Q: What does DFT (LDA) give for the Se$_\text{Cl}$ defect in cesium chloroplatinate (Fm$\bar{3}$m) (1 of 24 replaced)?
A: The net spin magnetization integrated over the cell is 1 μB and the largest local magnetic moment (spin contribution) is 0.818 μB.